| compound | symmetry | case | theory | remark | work function [eV] |
|---|---|---|---|---|---|
| Rh3Ir7(010) surface | C2/m | t_film = 7.6 Å | OFR2 | - | 5.41 |
| Pd2Te2SeS | - | Br substituting for Se in a sheet, 1 in 4 | optB88-vdW | doubtful | 6.08 |
| MnCrV3(001) surface | Cmcm | t_film = 6.1 Å | DFT (LDA) | - | 4.67 |
| AgCu3 | P4/mmm | (110) surface, 11.4 Å film | hybrid DFT (HSE06) | - | 4.20 |
| MgSc2Ir | - | (110) film, about 9 Å thick (on the ordered crystal's own axes) | HISS | - | 3.75 |
| ScZnIn | P63mc | (11-20) surface, 4.5 Å film | BEEF-vdW | - | 4.24 |
| Cr8W(110) surface | I4/mmm | t_film = 18.2 Å | WC | - | 4.63 |
| NiY2Ge(010) surface | P2_1/m | t_film = 6.1 Å | DFT (PBEsol) | - | 3.39 |
| SnTe5 | - | film with its surfaces parallel to the (100) planes, ca. 11 Å thick | DFT (PBEsol) | - | 5.01 |
| NbPdSi | Pnma | (010) surface, 9.4 Å film | DFT (PBEsol) | - | 4.50 |
| ZrS2 | - | point defect Cl_S in a sheet, on 1 of 24 sublattice sites | GAM | doubtful | 5.05 |
| Pd2Y3(100) surface | P4/mbm | t_film = 15.4 Å | DFT (r2SCAN) | - | 3.35 |
| In2MgSr2(100) surface | P4/mbm | t_film = 15.8 Å | DFT (PBEsol) | - | 2.69 |
| PdNb2(100) surface | Fmmm | t_film = 5.4 Å | DFT (r2SCAN) | - | 3.84 |
| Zr2Ge | - | film with its surfaces parallel to the (100) planes, roughly 10 Å in thickness, outermost Zr sites occupied by Ti | HISS | doubtful | 3.78 |
| ScZrCoSi2 | C2/m | (010) surface, 7.7 Å film | DFT (r2SCAN) | - | 4.19 |